We ran PBEsol on Si: the Si(001) surface with 4 N and 2 H added, structure 4362cf and found that its ΔE vs. initial structure is -5.21 eV.